## hexagonal La₆ZnIn₂ (P-62m)
r2SCAN results
volume: 32.5 Å³ per atom

## triclinic C₁₂H₁₁Br₂NO₂ (P-1)
r2SCAN+rVV10 results
energy above hull: 248 meV/atom
cohesive energy: 4.87 eV/atom
density: 2.05 g/cm³

## rhombohedral CaCu₆Ga₁₂ (R-3m)
r2SCAN results
quadrupole coupling size (Cu): 1.38 MHz
highest NQR line (Cu): 0.692 MHz

## tetragonal V₅MoMn₄ (P4/mmm)
r2SCAN results
volume: 13.5 Å³ per atom

## tetragonal Y₅AgAu₂ (I4/mcm)
r2SCAN results
states at Fermi level with spin-orbit coupling: 0.95 per eV per atom

## hexagonal SrSn₂ (P6₃mc)
r2SCAN results
field gradient Vzz (Sr): -0.04 ×10²¹ V/m²

## triclinic C₁₃H₉Cl₂N₅OS₂ (P-1)
r2SCAN+rVV10 shifted to the HSE06 gap results
refractive index at long wavelengths: 1.83
electronic permittivity: 3.35
refractive index at 589 nm: 1.88
birefringence at long wavelengths: 0.275
birefringence at 589 nm: 0.307
Abbe number: 22

## orthorhombic Sc₁₁Mg₉Pd₄ (Cmmm)
r2SCAN results
volume: 21.6 Å³ per atom